Computed values

Compound  Symmetry  System  Method  Remark  Result  expt.
La7ErNb24O72  P1, #1  -  r2SCAN  -  formation energy per atom -3.12 eV atom⁻¹  -
Co2NiSi2  Pmma, #51  -  r2SCAN  -  volume 11.3 Å³/atom  -
CaLaAuSi3  Fmmm, #69  -  r2SCAN  -  density 5.83 g/cm³; decomposition energy ΔEd (compound minus competing phases) -5 meV atom⁻¹; cohesive energy 4.71 eV atom⁻¹; N(EF) 0.38 per eV per atom  -
CsWF7  Pa-3, #205  -  r2SCAN+U  -  bulk modulus B 16 GPa  -
LaNiRuGe2  I-4m2  -  r2SCAN  -  bulk modulus B 118 GPa  -
Zr2Rh5Si3  Cmc21, #36  -  r2SCAN  -  net magnetic moment μ 0.00 Bohr magnetons per atom  -
CdSn2As2  R-3m, #166  -  r2SCAN+rVV10  -  formation energy per atom -0.10 eV atom⁻¹  -
HfMo2O8  P213, #198  -  r2SCAN  -  density 4.31 g/cm³; decomposition energy ΔEd (compound minus competing phases) -5 meV atom⁻¹; cohesive energy 6.22 eV atom⁻¹  -
Sm2MgSe4  Fd-3m, #227  -  HSE06  4f levels left out  calculated energy band gap 1.92 eV  -
MnFe8(411)  I4/mmm, #139  -  r2SCAN  -  surface energy per unit area 2.50 J/m2  -
Pb4Zr3TiO12  I4mm, #107  -  HSE06  -  volume 14.2 Å³/atom  -
Ta2Au  P42/mnm, #136  -  r2SCAN  -  volume 17.5 Å³/atom  -
Au2TlBi2  C2/m  -  r2SCAN  -  average vacancy-set energy 0.76 eV  -
KAl(SO4)2  P-3m1  -  r2SCAN  -  net magnetic moment μ 0.00 Bohr magnetons per atom  -
BaTa2O6  P-31m  -  r2SCANh  -  calculated smallest direct gap 5.89 eV; density 7.04 g/cm³; decomposition energy ΔEd (compound minus competing phases) 16 meV atom⁻¹  BaTa2O6 (hexagonal, P6/mmm): density = 7.65 g/cm³ (experimental density); BaTa2O6 (tetragonal, P4/mbm): band gap = 3.8 eV
pyrite PtN2  -  Cu interstitial  r2SCAN  -  E_bind (single Cu interstitial) -9.01 eV; relaxation volume of one Cu interstitial 20.0 Å^3; change in the cell's net magnetic moment due to a single copper interstitial 0.00 Bohr magnetons  -
Bi2MgTiO6  R3, #146  -  the study of doping limits (r2SCAN, against HSE06's band edges)  -  n-type pinning energy below the CBM 1.61 eV; E_pin(p-type) − E_VBM 1.52 eV  -
Ba(N3)2  P21/m, #11  -  r2SCAN+rVV10  -  density 3.31 g/cm³; decomposition energy ΔEd (compound minus competing phases) 59 meV atom⁻¹; cohesive energy 4.72 eV atom⁻¹  density = 3.22 g/cm³
AgPd2F5  C2/m  (110) surface  HSE06, as a correction to r2SCAN+rVV10  a learned potential puts a cut that couldn't be used 0.30 J/m² lower; the crystal distorts in a learned potential  HSE06 ionisation potential (IP) 7.38 eV; E_vac − E_CBM (HSE06, most stable face) 4.96 eV  -
TaCoB2  Pnma, #62  -  r2SCAN  -  net magnetic moment μ 0.00 Bohr magnetons per atom  -
GaSe2  Fdd2, #43  -  r2SCAN  -  net magnetic moment μ 0.00 Bohr magnetons per atom  -
W2B(001)  I4/mcm, #140  -  PBEsol  -  surface energy per unit area 3.37 J/m2  -
YCu3Ni4O12  Im-3  neutral O vacancy, O-rich  r2SCAN  -  formation enthalpy 1.89 eV  -
Ca2GaGeN  P21/m, #11  -  HSE06  -  calculated smallest direct gap 1.28 eV  -